First-principles data

Calculations on PtIn<sub>2</sub> (Fm-3m, #225) ((111) in-plane biaxial strain of +1.2%) with PET-OMAD-S (machine-learned potential) (remark: without LO-TO splitting) yield a top zone-centre optical mode of 138 cm⁻¹.
Calculations on ordered HfPtSe<sub>3.5</sub>Te<sub>0.5</sub> (P3m1, #156) with vdW-DF3-opt1 (remark: without LO-TO splitting) yield a top zone-centre optical mode of 222 cm⁻¹.